In₄SbBi₃ (Pmma), Pmma chemical order, 50% hetero-pairs / HSE06 (remark: doubtful: it includes the strain energy of another functional's geometry) / energy relative to the Pmma order with 25% unlike pairs 9.000 meV/atom